DFT results

compound	symmetry	system	functional	result	measured
Co3PdSi8	C2/m	-	PBEsol	ρ$_{calc}$ 5.337 g/cm3; mean NN distance 2.299 angstrom; a 12.61 angstrom; cell parameter along the b axis 3.785 angstrom; c lattice constant 6.689 angstrom; angle between the a and c axes of the conventional cell 98.23 °	-
tetragonal BaF$_{4}$Mg	P4/mmm, #123	-	PBE	ρ$_{calc}$ 4.384 g/cm3; mean NN distance 2.357 angstrom; a 3.892 angstrom; c lattice constant 5.941 angstrom; mean Mg-site bond distance (CN = 8) 2.307 angstrom	BaF4Mg (Cmc21): density = 4.5 g/cm³
tetragonal Ge$_{2}$SnV	P$\bar{4}$m2, #115	-	PBEsol	ρ$_{calc}$ 5.163 g/cm3; mean NN distance 2.488 angstrom; a 4.225 angstrom; c lattice constant 5.675 angstrom; mean V-site bond distance (CN = 4) 2.423 angstrom	-
cubic Ge$_{5}$N$_{8}$Sn	F$\bar{4}$3m, #216	+1.6% strain applied along the [001] axis	PBE	ρ$_{calc}$ 6.465 g/cm3; mean NN distance 1.987 angstrom; min. Sn–1NN distance 2.043 angstrom; distance from Sn to its farthest first-shell neighbor 2.043 angstrom; average transverse strain -0.509 %	-